DFT results

crystal & symmetry & case & functional & remark & impurity solution energy relative to its pure element [eV] \\
\hline
B33 titanium nickelide & Cmcm & isolated Cu solute atom & r²SCAN & it replaces Ni; with a chemical potential of -0.76 eV for the replaced atom & 0.00 \\